Calculated properties

Within HSE06 + spin-orbit coupling, holes in Hg₂O₄S (P2/c) is found to have a Seebeck coefficient at 900 K (doping 1e+18 per cm³) of 573 μV/K, a Seebeck coefficient at 900 K (doping 1e+19 per cm³) of 376 μV/K, a Seebeck coefficient at 900 K (doping 1e+20 per cm³) of 190 μV/K and a Seebeck coefficient at 900 K (doping 1e+21 per cm³) of 70 μV/K. Within r2SCAN meta-GGA, Ba₂O₇Ta₂ (Cmcm) is found to have a rms displacement along one axis at 298 K (Ba) of 0.088 Å, a rms displacement along one axis at 298 K (Ta) of 0.062 Å and a rms displacement along one axis at 298 K (O) of 0.086 Å. Within r2SCAN meta-GGA, AgH₃C₅O₃S (P1̄) is found to have an electronic permittivity of 3.37, an ionic permittivity of 1.74, a refractive index of 1.83, a birefringence of 0.325, a reflectance below the gap of 0.087 and an electronic polarisability of 15.1 Å³ per formula unit. Holes in H₂Na₂Pd (I4/mmm) was studied in r2SCAN + spin-orbit coupling (remark: The undoped crystal's own electrons and holes change the coefficient by 10 μV/K or more up to 10²⁰ per cm³ at 300 K, up to 10²¹ at 600 K and up to 10²¹ at 900 K, and the second set's often at heavier doping and lower temperature too. Those values, of which some even have their sign reversed, hang on the overlap, and on giving electrons and holes the same relaxation time. r2SCAN can close a real gap. HSE06 gives these bands no gap), where its Seebeck coefficient at 300 K (doping 1e+18 per cm³) equals -28 μV/K, its Seebeck coefficient at 300 K (doping 1e+19 per cm³) equals -28 μV/K, its Seebeck coefficient at 300 K (doping 1e+20 per cm³) equals -28 μV/K and its Seebeck coefficient at 300 K (doping 1e+21 per cm³) equals 14 μV/K. Within r2SCAN + spin-orbit coupling, AlPSi (R3m) is found to have a undoped carriers of each sign (900 K) of 3.1e+16 per cm³. Within r2SCAN+rVV10, Cs2SrCd2Te4 (C2/m) (at 300 K) is found to have a frequency below which heat is carried in 100 nm grains (50%) of 32 cm-1 and a frequency below which heat is carried in 100 nm grains (90%) of 61 cm-1. BaGe₂Sr₃ (Pmc2₁) (at 600 K) was studied in r2SCAN meta-GGA, where its frequency below which heat is carried in 100 nm grains (50%) equals 36 cm-1 and its frequency below which heat is carried in 100 nm grains (90%) equals 110 cm-1. Within r2SCAN+U, F₄MgV (Cmmm) (at 300 K) is found to have a cubic forces at classical thermal displacements percent of harmonic of 20, a four phonon percent of heat carrying phonons scattering of 11 and a tunnelling percent of conductivity of 2. Within r2SCAN meta-GGA, Cr₂NiSe₄ (C2/m) is found to have a rms displacement at 298 K (Se, a) of 0.083 Å, a rms displacement at 298 K (Se, b) of 0.078 Å and a rms displacement at 298 K (Se, c) of 0.078 Å. Within HSE06 + spin-orbit coupling, holes in AgAlSe₄Zn₂ (I4̄2m) is found to have a Seebeck coefficient at 600 K (doping 1e+18 per cm³) of 642 μV/K, a Seebeck coefficient at 600 K (doping 1e+19 per cm³) of 445 μV/K, a Seebeck coefficient at 600 K (doping 1e+20 per cm³) of 261 μV/K and a Seebeck coefficient at 600 K (doping 1e+21 per cm³) of 119 μV/K. Al₂Se₃ (Cc) was studied in r2SCAN meta-GGA, where its highest mode slope equals 5.2 cm-1/GPa, its highest mode Gruneisen parameter equals 0.39, its least Gruneisen parameter of modes from 50 cm-1 equals 0.0 and its bulk modulus equals 32 GPa. Within r2SCAN meta-GGA, ScAlO3 perovskite (Pnma) is found to have a vibrational free energy (50 K) of 81 meV/atom, a vibrational free energy (100 K) of 80 meV/atom, a vibrational free energy (200 K) of 76 meV/atom, a vibrational free energy (298 K) of 65 meV/atom, a vibrational free energy (600 K) of 0.0 meV/atom and a vibrational free energy (1000 K) of -141 meV/atom.